Simulation summary

Calculations on orthorhombic caesium lead bromide in Pnma (under uniaxial strain of +1.6% in the [010] direction, other dimensions fixed) with DD-r2SCANH yield a calculated lowest direct band-gap energy E$_{dir}$ of 4.902 eV. With HSE06, we obtain for ZrRhBi in F-43m a calculated lowest direct band-gap energy E$_{dir}$ of 1.732 eV.